| Crystal | Symmetry | Case | Functional | Remark | Result |
|---|---|---|---|---|---|
| gas-phase DEA channel Zn(allyl) + e⁻ → allyl⁻ + Zn | - | - | B2GP-PLYP-D3(BJ)//ωB97X-D3(BJ) | not checked against measurements | thermodynamic energy threshold E_thr at 0 K -0.37 eV |
| bare W(110) | - | reaction MoOF4 → MoF4* + O*, 1.13 nm² cell, gas at 10 Pa | transition-state theory on optB88-vdW//r²SCAN+rVV10 | r2SCAN+rVV10 missed its lab check on sticking probabilities; a higher saddle may lie on the way; a structure isn't fully relaxed | decadic logarithm of the reverse reaction rate constant, k in s⁻¹, at 250 °C 4.8 |
| Y3Zn11 | Immm | relaxed using the r2SCAN functional, a the shortest axis and c the longest | r²SCAN | - | (ρ₀λ)_a, constant mean free path 11.5 ×10⁻¹⁶ Ω m²; ρ₀λ product along b (constant mean free path approximation) 21.1 ×10⁻¹⁶ Ω m²; (ρ₀λ)_c, constant mean free path 18.8 ×10⁻¹⁶ Ω m²; ρλ product (constant mean free path, from the direction-averaged conductivity) 16.0 ×10⁻¹⁶ Ω m² |
| SiO2 on the polar faces of 4H-SiC (model 4) | - | Si atom (bonded to 4 O at 1.63 to 1.64 Å; 5.1 Å into the amorphous SiO2 from the interface at the Si face (0001) of 4H-SiC) in a stack | HSE06 ΔSCF | atoms' shifts narrowly missed their lab check; one small model of the interface; the frozen core made Si's shifts 12% too large in test molecules; includes this model's interface dipole | core-level shift (CLS) of Si 2p from its mean binding energy at interior sites of the 4H-SiC 3.06 eV |
| clean (111) surface of copper | - | reaction [C5H7O2]* + HfCp(NMe2)3 → NMe2* + [C5H7O2]Hf(C5H5)(NMe2)2* (HfCp(NMe2)3 = (cyclopentadienyl)tris(dimethylamido)hafnium) at a full inhibitor layer of acetylacetone (enol) (bound by Hacac → C5H7O2* + ½ H2; 2.7 per nm²), less one molecule per cell,, lateral cell area 1.48 nm², under 10 Pa of gas | transition-state theory on r²SCAN+rVV10 | not checked against measurements; a product has no bond to the surface, and might desorb; an unconfirmed saddle; the product can fall back, so it assumes a further step that takes 1 s; with estimated vibrations | log10(r_net / s⁻¹) per site at 150 °C, competing reactions neglected -3.4; log10(r_net / s⁻¹) per site at 250 °C, competing reactions neglected -3.9; log10(r_net / s⁻¹) per site at 350 °C, competing reactions neglected -4.7 |
| pristine (0001) facet of Co | - | ordered monolayer of the alcohol C4H10O (R-OH → RO* + ½ H2, R = butyl), coverage 3.81 molecules nm⁻², 1 per surface cell | BEEF-vdW on rev-vdW-DF2 geometries | not checked against measurements; uncertain by about 0.2 μB | adsorbate-induced shift in the spin moment of the FM slab 0.1 μB per molecule |
| monoclinic HfO2 | P21/c | interstitial Ag, net spin 1 μB at charge 0 and 0 μB at charge -1 | HISS | one charge is never the lowest (negative U); one vibration describes it poorly; the host also self-traps holes; such values missed their lab check | emission FWHM at 0 K for hole capture in charge state -1 0.48 eV |
| 4H-SiC | P63mc | vacancy of C next to a vacancy of C, on the quasi-cubic site of C and the quasi-cubic site of C, net spin 1 μB at charge -1 and 0 μB at charge -2 | HISS | this method missed its lab check | (-/2-) defect level above the top of the valence band 3.24 eV; (-/2-) defect level below the bottom of the conduction band 0.45 eV |